Calculated properties

free-standing defect-free graphene with one W adatom, at 4% biaxial tensile strain, where it lands, in a periodic sheet of 72 atoms
functional: r2SCAN+rVV10
adatom-side work function: 4.32 eV